First-principles data

formula  symmetry  system  theory  remark  ²⁷Al Fermi contact coupling A_iso [MHz]  ²⁷Al anisotropic hyperfine constant b (A∥ = a + 2b) [MHz]
alpha-Al2O3  R-3c  Si on Al's site next to interstitial H, charge +1, spin 1/2, about C1 symmetry, nucleus: Al with 6 O at 1.87 to 2.00 Å and 1 H at 1.91 Å, 1.91 Å from the atom with the most spin  PBEsol on HSE06 geometries  this charge is never the stable one; the isotropic part lacks core polarization  -14.3  3.74